DFT results

Within ωB97X-D3(BJ), the gas-phase abstraction Al(N(CH3)2)3 + Br → Al(CH3NCH2)(N(CH3)2)2 + HBr is found to have a r(C–H) of the reacting bond in the first reactant of 1.11 Å, a Mayer bond order of the reacting C-H bond in the first reactant of 0.95, a first reactant's Hirshfeld charge on aluminum of 0.58 e and a q_Hirshfeld(C) at the reaction site in the first reactant of -0.07 e.
Within ωB97X-D3(BJ), the gas-phase abstraction W((CH3)3CN)2(N(CH3)2)2 + H → W((CH3)3CN)2(CH3NCH2)(N(CH3)2) + H2 is found to have a r(C–H) of the reacting bond in the first reactant of 1.10 Å, a Mayer bond order of the reacting C-H bond in the first reactant of 0.95, a first reactant's Hirshfeld charge on tungsten of 0.65 e and a q_Hirshfeld(C) at the reaction site in the first reactant of -0.07 e.
the reactant complex of the gas-phase abstraction SiH(N(CH3)2)3 + OH → SiH(N(CH2)(CH3))(N(CH3)2)2 + H2O (doublet) was studied in ωB97X-D3(BJ), where its interatomic distance R(C-H) for the bond cleaved during the reaction equals 1.10 Å, its carbon-hydrogen bond order from Mayer analysis for the bond that the reaction breaks equals 0.95, its O–H separation for the bond created by the reaction equals 2.21 Å and its Mayer bond order of the new O–H bond made by the reaction equals 0.00.
the reactant complex of the gas-phase abstraction Al(CH3CH(CH3)O)(CH3)2 + H → Al(CH3C(CH3)O)(CH3)2 + H2 (multiplicity: doublet) was studied in ωB97X-D3(BJ), where its interatomic distance R(C-H) for the bond cleaved during the reaction equals 1.11 Å, its carbon-hydrogen bond order from Mayer analysis for the bond that the reaction breaks equals 0.92, its H–H distance (bond formed in the reaction) equals 2.82 Å and its H–H Mayer bond order (bond formed in the reaction) equals 0.00.
Within ωB97X-D3(BJ), the reactant complex of the gas-phase oxidative addition Ru(Me-amd)2(CO) + CH4 → RuH(Me-amd)2(CH3)(CO) (singlet; Me-amd: N,N'-dimethylacetamidinate) is found to have an interatomic distance R(C-H) for the bond cleaved during the reaction of 1.10 Å, a carbon-hydrogen bond order from Mayer analysis for the bond that the reaction breaks of 0.93, a Ru–C separation for the bond created by the reaction of 2.73 Å, a Mayer bond order of the new Ru–C bond made by the reaction of 0.14, a Ru–H separation for the bond created by the reaction of 2.32 Å and a Mayer bond order of the new Ru–H bond made by the reaction of 0.06.
Within ωB97X-D3(BJ), the transition structure for MoH(CH3)Br4 formation from MoBr4 and CH4 by gas-phase oxidative addition (singlet-state reaction) is found to have a bond-breaking C···H distance of 1.74 Å, a MBO of the breaking C–H bond of 0.12, a distance between the Mo and C atoms of the bond being made of 2.19 Å, a Mayer's bond order for the nascent molybdenum-carbon bond of 0.95, a distance between the Mo and H atoms of the bond being made of 1.61 Å and a Mayer's bond order for the nascent molybdenum-hydrogen bond of 0.77.